Na2Sr2Ti4VSi2O20P in C2, no. 5 by r2SCAN => maximum longitudinal piezoelectric constant e_33 7.79 C m⁻², d_33,max 53.0 pC/N, g_33,max 47.2 mV m/N, highest piezoelectric charge constant in shear 69.2 pC/N, hydrostatic piezoelectric coefficient d_h 32.6 pC/N, maximum thickness-extensional electromechanical coupling k_t² 26.0 %
ZrGeTe3Se in C2/m by r2SCAN+rVV10 => total magnetic moment per atom 0.00 Bohr magnetons per atom